Simulation summary

crystal	symmetry	case	theory	remark	result
YScN2	P4/mmm	-	DFT-PBEsol	without LO-TO splitting	highest phonon wavenumber at q = 0 (without LO–TO splitting) 525 cm^-1
WTiO4	Cmmm	pressure: 4 GPa	DFT-PBE	-	density of states N(E) averaged over approximately E_F ± 0.2 eV 0.580 states/eV per atom
cubic LaAlO3	Pm-3m	-1% (111) biaxial strain	PET-OMAD-S (machine-learned potential)	-	strain energy 2.956 meV per atom; avg. in-plane stress (+ = tension) -4.468 GPa
ScGe2SbSe5	P3m1	ε_[1-100] = +3%, uniaxial	DFT (LDA)	-	volume per atom 23 Å^3/atom
Sr2TaSnO6	P4/mmm	-	DFT-PBE	doubtful	density of states N(E) averaged over approximately E_F ± 0.2 eV 0.230 states/eV per atom
HfCo6Ge6	P6/mmm	-	DFT (LDA)	-	density of states N(E) averaged over approximately E_F ± 0.4 eV 0.706 states/eV per atom
Ni4PbO8	R-3m	-	PBE+U	-	largest local magnetic moment (spin contribution) 1.590 μB
pre-perovskite PbTiO3	I4/m	-1% uniaxial strain along [001]	DFT-PBE	-	m_e* 1.14 mₑ